Computed values

With transition-state theory on r2SCAN+rVV10, we obtain for HfCl4 adsorbed on a full inhibitor layer of 2,2,6,6-tetramethyl-3,5-heptanedione (enol) (bound by Hthd + OH* → C11H19O2* + H2O; 1.4 per nm²), less one molecule per cell, on a-SiO₂ (4.1 OH/nm²) (simulation cell cross-section 1.45 nm²) (remark: not checked against measurements; one patch of a glass that a learned potential made; the slab has a lower form; with estimated vibrations) an Arrhenius activation energy of molecular desorption at 250 °C of 1.46 eV, a log10 of the prefactor of molecular desorption in s⁻¹ at 250 °C of 17.7, a log10(k_des/s⁻¹) for molecular desorption at 150 °C of 0.3, a log10(k_des/s⁻¹) for molecular desorption at 250 °C of 3.6 and a log10(k_des/s⁻¹) for molecular desorption at 350 °C of 5.9. With HSE06 on r2SCAN+rVV10 geometries, we obtain for Cd-doped wurtzite ZnO with Cd on 33.3% of cation sites (cell relaxed to zero stress, single Zn₃₂Cd₁₆O₄₈ SQS, lowest-energy polarization inversion path found with no imposed uniformity, 48 f.u.) (remark: not checked against measurements) a polarisation switching barrier of 49.6 meV per formula unit. With r2SCAN+rVV10, we obtain for S substituting for Ti at the coincidence interface of C54 TiSi2(001) with two sheets of graphene (most stable site, one solute atom per 0.59 nm², matched at 1:4 surface cells, rotated by 0.1°, graphene strained by -2.8% and -3.4%, with a the shortest axis and c the longest) (remark: an idealized interface, with no sites tried inside the graphene) a minimum S-Si distance from the solute of 2.32 angstrom, a minimum S-Ti distance from the solute of 2.43 angstrom, a minimum S-C distance from the solute of 3.10 angstrom, a Q_Bader(S solute) of -1.15 e and a Voronoi cell volume of the S solute of 18.2 Å³. With HSE06 ΔSCF on r2SCAN+rVV10 geometries, we obtain for a C atom (in C4HF5; bonded to 2 F and C) of reacted hexafluorobutadiene (split into C4HF5 (with H from the slab, on N) and F (with no bond to the surface)) on AlN(0001) with 0.75 ML NH₂ and 0.25 ML NH₃ together capping every top Al atom (adsorption density 1.00 nm⁻²) (remark: not checked against measurements; the slab has an unscreened polarization field; other products may be lower) a C 1s binding energy shift relative to C bonded to 2 F and C in gas-phase C₄F₆ of -2.84 eV. With DFT (r2SCAN), we obtain for a Zn atom (bonded to 4 O; 2.70 Å from the defect) at an O vacancy holding two H (charge 0; as two H on metals; the missing O was bonded to 3 Ga; nearest metals Ga at 1.6 Å, Ga at 2.2 Å, Ga at 3.1 Å, Zn at 3.2 Å and Ga at 3.3 Å) in a-GaZnO (Ga:Zn = 2:1) (remark: such values missed their lab check; a learned potential made the glass) a ⁶⁷Zn quadrupolar coupling constant C_Q of 16.9 MHz and an EFG asymmetry parameter η of 0.17. Calculations on gaseous Ir(CO)3 (name: tricarbonyliridium) with ωB97M-V//ωB97X-D3(BJ) yield an RMS radius of the orbital vacated by vertical ionization of 1.8 angstrom. With ωB97X-D3(BJ), we obtain for the TS of the protolysis WCl₅(g) + HI(g) → WCl₄I(g) + HCl(g) (S = 1/2 pathway) a breaking W–Cl bond length of 2.48 angstrom, a Mayer bond order (MBO) of the W–Cl bond being broken of 0.67, a breaking H–I bond length of 1.80 angstrom, a Mayer bond order (MBO) of the H–I bond being broken of 0.59, an incipient W–I bond distance of 2.85 angstrom and a Mayer bond order between the bond-forming W and I atoms of 0.60. With RPBE//rev-vdW-DF2, we obtain for the reaction PF* → F* + P* on Co/Si-terminated CoSi(100) an activation energy (Ea) relative to the adsorbed reactant state of 0.31 eV.